Task: estimate the PET-OMat-S (machine-learned potential) result for a (100)-oriented CoNiSi₂ surface [Pmn2₁] (9.5 Å thin film).
Answer: surface energy 1.9 J/m²

Q: What does DFT (r2SCAN) give for a neutral Al vacancy (site 5 of 5) in WMoAl10 [P312] (36-atom cell)?
A: The density of states within about 0.4 eV of the Fermi level is 0.255 states/eV per atom.

Task: estimate the LAK result for a (001)-oriented rock-salt rubidium chloride surface [Fm3̄m] (19.6 Å thin film).
Answer: ionization potential 6.5 eV

Q: What does MACE-MPA-0 (machine-learned potential) give for HfTi2Nb3C3N3 [Cm]?
A: The bulk modulus is 267 GPa.

Task: estimate the revPBE result for a (112̄0)-oriented delafossite copper indium oxide surface (9.9 Å thin film).
Answer: ionization potential 4.3 eV

Task: estimate the DFT (LDA) result for a neutral vacant N site (VN) in MoN₂Ti [P6̄m2] (36-atom supercell).
Answer: density of states within about 0.4 eV of the Fermi level 0.422 states/eV per atom

Task: estimate the DFT-PBEsol result for Te substituting for Sb (site 4 of 6) in InGaAlSb3 [Pmm2] (1 in 12).
Answer: lattice constant a 4.460 Å, lattice constant b 4.472 Å, lattice constant c 18.72 Å, mean distance from the doped site to its 4 nearest neighbours 2.760 Å and change in volume per atom 1.155 %

Q: What does TASK give for ordered Sn₀.₂₅Si₀.₇₅O₂ [C2/m]?
A: The mean electron mass is 0.46 electron masses.

Q: What does DFT-PBEsol give for Cu₂GaInSe₄ [I4̄2m]?
A: The density is 5.731 g/cm³, the mean distance to the nearest neighbour is 2.421 Å, the lattice constant a is 5.684 Å, the lattice constant c is 11.25 Å, the mean distance from In to its 4 nearest neighbours is 2.617 Å and the mean distance from Ga to its 4 nearest neighbours is 2.441 Å.

Q: What does DFT (r2SCAN) give for a neutral vacant O site (VO) (site 3 of 4) in MnO₂Zn [P1] (32-atom supercell)?
A: The net spin moment of the cell is 0.000 μB and the largest spin moment on one atom is 3.940 μB.

Task: estimate the hybrid DFT (HSE06) result for AlCu₂InO₄ [Pnnm].
Answer: calculated band gap 2.4 eV

Task: estimate the DFT (LDA) result for NaNbSSe [P6̄m2].
Answer: bulk modulus 82 GPa

Task: estimate the DFT (LDA) result for MoPI [P63mc].
Answer: density of states within about 0.2 eV of the Fermi level 0.257 states/eV per atom

Task: estimate the HSE06@PBE result for a two-dimensional structure of ordered Hf₀.₅Zr₀.₅S₂ [P2₁/m] (2-layer).
Answer: electron affinity 4.9 eV

Task: estimate the DFT-PBE result for the (100) surface of GeSnO4 [Cmmm] (13.1 Å film).
Answer: surface energy 0.9 J/m²

Q: What does DFT-PBEsol give for KRbWCl6 [F-43m]?
A: The density of states within about 0.4 eV of the Fermi level is 0.787 states/eV per atom, the shear modulus (Hill average) is 8.06 GPa, the Young's modulus (Hill average) is 20.69 GPa, the highest zone-centre vibration of the computed cell is 352.6 cm⁻¹, the Poisson's ratio (Hill average) is 0.284 and the longitudinal speed of sound in a polycrystal is 2.679 km/s.

Task: estimate the DFT-PBEsol result for a (112̄0)-oriented ordered Si₀.₅Ge₀.₅ surface [P3m1] (3.9 Å slab, dangling bonds saturated with H).
Answer: electron affinity 2.9 eV

Task: estimate the r²SCAN+D3(BJ) result for a two-dimensional structure of Se₂SnZn [R3m] (3-layer) (remark: doubtful).
Answer: electron affinity 6.4 eV

Q: What does MACE-MPA-0 (machine-learned potential) give for HgMgS₂Se₂Zn₂ [Ima2]?
A: The bulk modulus is 52 GPa.

Q: What does DFT (r2SCAN) give for Ga substituting for Zn (site 5 of 5) in CdZn5S3Se3 [P3m1] (20% Ga)?
A: The change in volume per atom is 3.826 %.

Task: estimate the DFT-PBEsol result for the (110) surface of BaThTe4 [C2/m] (5.7 Å film).
Answer: ionization potential 5.1 eV

Task: estimate the PET-OMat-S (machine-learned potential) result for Al₂AsGaInSb₃ [Pm].
Answer: volume 30 Å³ per atom

Q: What does DFT-PBE give for a (112̄0)-oriented CGeSiSn surface [R3m] (3.7 Å thin film)?
A: The surface energy is 0.8 J/m².

Q: What does revPBE give for a (0001)-oriented beta-molybdenum disilicide surface [P6₂22] (11.0 Å thin film)?
A: The work function is 4.0 eV.
In the lab, MoSi2 (I4/mmm) shows a work function of 4.5 eV.